First-principles data

[HSE06 on r2SCAN geometries] amorphous phase of InGaZnO4 (270 K/ps quench), O atom (bonded to 2 In and 1 Ga; 3.63 Å from the defect) at an O vacancy holding two H (charge 0; as two H on metals; the missing O was bonded to 2 In and 2 Ga; nearest metals Ga at 1.8 Å, In at 2.1 Å, Ga at 2.4 Å, In at 2.5 Å and In at 3.6 Å) (remark: such values missed their lab check; a learned potential made the glass): ¹⁷O quadrupole coupling constant (C_Q) = 5.24 MHz